Simulation summary

r2SCAN meta-GGA predicts that intermetallic TaVPd₄ (Pmmm) has a volume of 15.0 Å³/atom. r2SCAN+rVV10 gives Li3VSe4 (P-43m) a volume of 28.2 Å³/atom. r2SCAN meta-GGA predicts that Sr2MgIn3 (Cm) has a volume of 30.1 Å³/atom. r2SCAN+rVV10 gives cesium bismuth copper chloride (Cs₄Bi₂CuCl₁₂) (C2/m) a volume of 30.4 Å³/atom. r2SCAN+rVV10 predicts that francium yttrium sulfide (FrYS₂) (P6₃/mmc) has a volume of 29.4 Å³/atom. r2SCAN meta-GGA gives intermetallic LaYRu₂Zn (Imm2) a volume of 20.6 Å³/atom. r2SCAN meta-GGA gives intermetallic Mg₁₄CrAl (P6̄m2) a volume of 21.5 Å³/atom. r2SCAN meta-GGA predicts that TiAg3Au6 (P21/m) has a volume of 17.3 Å³/atom.